Q: What does DFT (r2SCAN) give for the (20-21) face of delta′-niobium nitride in No. 194?
A: The surface energy is 2.47 J/m².

Task: estimate the DFT (r2SCAN) result for the (100) face of trichromium silicide in No. 223.
Answer: surface energy 2.37 J/m²